{"formula": "Cu2FeIrO4", "sg": "P-3m1, no. 164", "xc": "r2SCAN+U", "zz component of the Ir electric-field-gradient tensor in its principal axis system [×10²¹ V/m²]": 5.07, "asymmetry parameter η of the Ir EFG tensor": 0.06, "absolute value of eQV_zz/h at the iridium nucleus [MHz]": 100, "highest zero-field quadrupole resonance frequency of the Ir nuclei [MHz]": 50.0}
{"formula": "HgGe2S2", "sg": "R-3m", "xc": "r2SCAN+rVV10", "zz component of the Hg electric-field-gradient tensor in its principal axis system [×10²¹ V/m²]": 3.22, "asymmetry parameter η of the Hg EFG tensor": 0.00, "absolute value of eQV_zz/h at the mercury nucleus [MHz]": 30.2, "highest zero-field quadrupole resonance frequency of the Hg nuclei [MHz]": 15.1}
{"formula": "CaPd2PtB", "sg": "P4/mmm, no. 123", "xc": "DFT (r2SCAN)", "zz component of the Pt electric-field-gradient tensor in its principal axis system [×10²¹ V/m²]": -18.1, "asymmetry parameter η of the Pt EFG tensor": 0.00}
{"formula": "PdPtAuZn", "sg": "P4mm, no. 99", "xc": "DFT (r2SCAN)", "zz component of the Pt electric-field-gradient tensor in its principal axis system [×10²¹ V/m²]": 5.79, "asymmetry parameter η of the Pt EFG tensor": 0.00}
{"formula": "CsTlHgBr4", "sg": "P21/m, no. 11", "xc": "r2SCAN+rVV10", "zz component of the Hg electric-field-gradient tensor in its principal axis system [×10²¹ V/m²]": -12.3, "asymmetry parameter η of the Hg EFG tensor": 0.06, "absolute value of eQV_zz/h at the mercury nucleus [MHz]": 115, "highest zero-field quadrupole resonance frequency of the Hg nuclei [MHz]": 57.6}
{"formula": "MgAu2In", "sg": "Pmmn", "xc": "DFT (r2SCAN)", "zz component of the Au electric-field-gradient tensor in its principal axis system [×10²¹ V/m²]": 2.34, "asymmetry parameter η of the Au EFG tensor": 0.19}
{"formula": "Mg2AuGa2", "sg": "C2/m, no. 12", "xc": "DFT (r2SCAN)", "zz component of the Au electric-field-gradient tensor in its principal axis system [×10²¹ V/m²]": -20.0, "asymmetry parameter η of the Au EFG tensor": 0.84, "absolute value of eQV_zz/h at the gold nucleus [MHz]": 265, "highest zero-field quadrupole resonance frequency of the Au nuclei [MHz]": 147}
{"formula": "NiIrZn2", "sg": "P4/mmm, no. 123", "xc": "DFT (r2SCAN)", "zz component of the Ir electric-field-gradient tensor in its principal axis system [×10²¹ V/m²]": -1.50, "asymmetry parameter η of the Ir EFG tensor": 0.00}
{"formula": "NiRh4IrGa2", "sg": "P4/mmm, no. 123", "xc": "DFT (r2SCAN)", "zz component of the Ir electric-field-gradient tensor in its principal axis system [×10²¹ V/m²]": -7.56, "asymmetry parameter η of the Ir EFG tensor": 0.00, "absolute value of eQV_zz/h at the iridium nucleus [MHz]": 149, "highest zero-field quadrupole resonance frequency of the Ir nuclei [MHz]": 74.6}
{"formula": "CaPdAuGa2", "sg": "P4/nmm", "xc": "DFT (r2SCAN)", "zz component of the Au electric-field-gradient tensor in its principal axis system [×10²¹ V/m²]": -7.30, "asymmetry parameter η of the Au EFG tensor": 0.00, "absolute value of eQV_zz/h at the gold nucleus [MHz]": 96.6, "highest zero-field quadrupole resonance frequency of the Au nuclei [MHz]": 48.3}
{"formula": "U2Os2Zn", "sg": "Immm, no. 71", "xc": "DFT (r2SCAN)", "zz component of the Os electric-field-gradient tensor in its principal axis system [×10²¹ V/m²]": 45.2, "asymmetry parameter η of the Os EFG tensor": 0.33, "absolute value of eQV_zz/h at the osmium nucleus [MHz]": 940, "highest zero-field quadrupole resonance frequency of the Os nuclei [MHz]": 478}
{"formula": "WFeRhPt", "sg": "I-4m2", "xc": "DFT (r2SCAN)", "zz component of the W electric-field-gradient tensor in its principal axis system [×10²¹ V/m²]": 2.15}